First-principles data

1. freestanding (100)-oriented tetragonal ZrO₂ (P42/nmc) thin film with a thickness of 8 cation layers, indexed on a 3.6 × 3.6 × 5.2 Å cell, with 1 H2O taken up on each face per 37 Å² cell: PBEsol on r2SCAN+rVV10 geometries (remark: not checked against measurements; it may have no barrier to the lower form; sensitive to the arrangement of H; only metastable) vacuum-level difference ΔE_vac between the two sides (absolute value) 0.01 eV
2. unsupported 8-cation-layer (110) slab cleaved from ferroelectric o-Hf₀.₅Zr₀.₅O₂ (Pca21), polar axis c, Hf and Zr in alternate planes, with 3 H2O taken up on each face per 37 Å² cell: r2SCAN+rVV10 (remark: not checked against measurements; sensitive to the arrangement of H) vacuum-level difference ΔE_vac between the two sides (absolute value) 0.01 eV, Δ(E_vac − E_VBM) relative to the bare film (bulk VBM, mean of the two faces) -0.31 eV
3. freestanding (110)-oriented monoclinic HfO₂ (P21/c) thin film with a thickness of 8 cation layers, with 1 HF taken up on each face per 38 Å² cell: r2SCAN+rVV10 (remark: not checked against measurements; sensitive to the arrangement of H) vacuum-level difference ΔE_vac between the two sides (absolute value) 0.00 eV, Δ(E_vac − E_VBM) relative to the bare film (bulk VBM, mean of the two faces) 1.56 eV